formula; space group; functional; σ_abs/V for a small spherical nanoparticle in water at λ = 400–700 nm [μm²/μm³]; σ_abs/V for a small spherical nanoparticle in water at λ = 700–1350 nm [μm²/μm³]
B2 Nb2 Ru5 V1; P4/mbm; r²SCAN; 5.6; 1.7
Au2 Hf1 Mg1; Fm-3m; r²SCAN; 25; 5.7
Ni3Cu2Ge2; R-3m; r²SCAN; 20; 6.3
Al1 Ga12 Zn7; R-3; r²SCAN; 4.5; 1.3
LaAg2In3; C2/m; r²SCAN; 15; 3.9
Al1 As2 Nb5; I4/mcm; r²SCAN; 12; 3.9
Au1 C2 P1 Ta4; P-6m2; r²SCAN; 15; 4.2
Ca6MgZn5; Cmmm; r²SCAN; 32; 8.8